Simulation summary

| compound | space group | method | result |
|---|---|---|---|
| Hg3PCl3 | P-3m1, trigonal | r2SCAN+rVV10 | density 6.69 g/cm³; energy above competing phases 37 meV/atom; cohesive energy 2.01 eV/atom |
| PbPtS2 | P4bm, tetragonal | r²SCAN | volume 22.1 Å³ per atom |